crystal, symmetry, case, method, remark, result, experiment
NiCo2Si3, C2/m, -, PET-OMat-S (machine-learned potential), -, lowest Γ-point phonon frequency excluding acoustic modes (imaginary reported as negative) 177.6 1/cm, -
Sc4SrBaS4Se4, C222, -, DFT-r2SCAN, -, harmonic average of the effective mass of holes over crystal directions 1.638 mₑ; highest Γ-point phonon frequency of the simulation cell 382.0 1/cm, -
BaLa2Ca3, P4/mmm, -, HSE12s, -, calculated band gap 0.00 eV, -
Pd3Nb2, Immm, -, OFR2, -, calculated band gap 0.00 eV, -
Mg2SiS4, I-42m, -, DFT-r2SCAN, -, density ρ 2.076 g/cc; mean nearest-neighbor separation 2.222 Å; a-axis lattice constant 5.916 Å; c lattice constant 9.369 Å; average Mg-site bond length (4 nearest neighbors) 2.458 Å, -
GaInSTe2, Cc, -1% biaxial strain in the (001) plane, DFT (LDA), -, energy difference ΔE with respect to the unstrained lattice 1.363 meV atom⁻¹; mean in-plane stress σ∥ (positive = tensile) -0.785 GPa, -
Nb5Ta2Ti, I4/mmm, -, DFT-PBEsol, -, electrical resistivity at 300 K 26.0 μΩ-cm, -
Cu3Ba2O5, Cmmm, -, optPBE-vdW, -, density of electronic states g(E) within roughly 0.2 eV on either side of the Fermi level 0.351 states/eV per atom, -
K4SeSO6, P3m1, -2% biaxial strain in the (0001) plane, DFT-r2SCAN, without LO-TO splitting, maximum zone-center phonon frequency (no LO-TO splitting) 972 1/cm, -
NaTaO3 (sodium tantalate), Cmmm, -, DFT-HSE06, -, calculated minimum vertical band gap 4.444 eV, "NaTaO3 (perovskite, Pnma): band gap = 4.0 eV (powder, solid-state synthesis at 850 °C)"
Ni3Sb, I4/mmm, -, HISS, doubtful: it relaxed to a cell whose proportions differ from the given one's by over 8%, density of electronic states g(E) within roughly 0.4 eV on either side of the Fermi level 0.397 states/eV per atom, -
HfZrO4 (HZO), I-4m2, at 7.5 GPa, MS-B86bl, -, volume per atom 13.7 Å³ per atom, -